Calculated properties

RhH(PF3)4* dissociation to RhH(PF3)3* + PF3* on PF3-precovered Rh(111) (1.9 PF3 nm⁻²), 1.57 nm² cell by harmonic transition-state theory on rev-vdW-DF2 (remark: this method missed its lab check on clean surfaces' barriers; may be too fast, as any rise to the separated fragments isn't counted) => log10 kf(200 °C) in s⁻¹ 12.1, log10 kf(300 °C) in s⁻¹ 12.2, log10 kf(400 °C) in s⁻¹ 12.2, log10 of the reactive sticking probability at 300 °C, assuming no blocking by the layer 0.0